single NO molecule on freestanding monolayer h-BN with a pore formed by removing one N atom and its three neighbors and replacing the 6 edge atoms with O, transition-state structure for through-plane transport; HSE06-D3(BJ) on r²SCAN+rVV10 geometries; net spin magnetic moment μ<sub>s</sub>: 1 μB; calculated E<sub>LUMO</sub> − E<sub>HOMO</sub> at Γ (68 sheet atoms per periodic cell): 2.74 eV